Computed values

According to r2SCAN+rVV10, Y₃Ge₅ (001)/cubic La (110) has an interfacial work of separation of 2.46 J m⁻², a shortest nearest-neighbour distance across the interface of 2.80 angstrom and a work function of Y₃Ge₅ minus that of La of 1.48 eV. According to r2SCAN+rVV10 with HSE06 band edges, an Al (110)/Ag₃AsS₃ (112̄0) Schottky contact (remark: this method failed a lab check: a barrier's change between two metals on one substrate) has a φ_Bn of 0.926 eV and a φ_Bp of 0.850 eV. At the r2SCAN+rVV10 with HSE06 band edges level, ZrSe₃ (001) with a CoSb₃ (110) overlayer shows a barrier height for holes going from CoSb₃ to ZrSe₃ of 0.340 eV and a barrier height for electrons going from ZrSe₃ to CoSb₃ of 0.187 eV. According to r2SCAN, the rhombohedral Zn₄Se₃S (112̄0) surface [R3m] has an E_vac − E_VBM of 6.03 eV.